Computed values

We ran HSE06 on Cu$_{2}$ScMg (No. 123) and found that its average DOS within approximately ±0.2 eV of the Fermi level is 0.473 states/eV per atom and its average Fermi velocity is 6.207 10⁵ m/s.
We ran MS2 on YAgMgCa (No. 216) and found that its average DOS within approximately ±0.2 eV of the Fermi level is 0.780 states/eV per atom and its average Fermi velocity is 4.252 10⁵ m/s.